First-principles data

[LAK on r²SCAN geometries] Fd-3m Si with [N_Si] = 1.5×10²¹ cm⁻³ (3.12% of lattice sites), regular array of uncharged dopant atoms, r2SCAN-optimized cell of the undoped host, site point group 3m, spin-orbit effects omitted (remark: not checked against measurements; another form is close in energy, and other methods may prefer it): nitrogen character of the conduction band edge = 6.5 %, spin splitting at the bottom of the conduction band (E_minority − E_majority) = -0.251 eV
[HSE06 on r²SCAN geometries] Si3Ge (P-4m2) with N on 4.17% of the Si sites (1.5×10²¹ cm⁻³), ordered alloy, periodic array of neutral dopants, site beside 4 Si, at the undoped r2SCAN lattice, site symmetry m, no spin-orbit coupling (remark: not checked against measurements; another form is close in energy, and other methods may prefer it): nitrogen character of the conduction band edge = 0.0 %, spin splitting at the bottom of the conduction band (E_minority − E_majority) = 0.032 eV
[DFT (r2SCAN)] 3C-SiC (F-43m) at a substitutional N doping level of 7.6×10²⁰/cm³ (1.56% of Si sites), regular array of uncharged dopant atoms, r2SCAN-optimized cell of the undoped host, site point group 3m, spin-orbit effects omitted (remark: not checked against measurements): nitrogen character of the conduction band edge = 1.4 %, spin splitting at the bottom of the conduction band (E_minority − E_majority) = -0.023 eV
[HSE06 on r²SCAN geometries] 1.56 at.% N-substituted Si (Fd-3m, impurity density 7.7×10²⁰ cm⁻³), regular array of uncharged dopant atoms, r2SCAN-optimized cell of the undoped host, site point group 3m, spin-orbit effects omitted (remark: not checked against measurements; another form is close in energy, and other methods may prefer it): nitrogen character of the conduction band edge = 4.0 %, spin splitting at the bottom of the conduction band (E_minority − E_majority) = -0.147 eV
[HSE06 on r²SCAN geometries] 1.85 at.% N-substituted Si (Fd-3m, impurity density 9.2×10²⁰ cm⁻³), regular array of uncharged dopant atoms, r2SCAN-optimized cell of the undoped host, site point group 3m, spin-orbit effects omitted (remark: not checked against measurements; another form is close in energy, and other methods may prefer it): nitrogen character of the conduction band edge = 2.1 %, spin splitting at the bottom of the conduction band (E_minority − E_majority) = 0.087 eV